Computed values

Formula  System  Method  Remark  Solute segregation energy to the lowest-energy site from a substitutional site in bulk Mo (negative if bound) [eV]
Zn impurity at the Σ9 (114)[1-10] symmetric tilt grain boundary in body-centered cubic Mo  one impurity atom per 0.84 nm²  DFT-PBEsol  the same calculation in r2SCAN missed its lab check  -0.66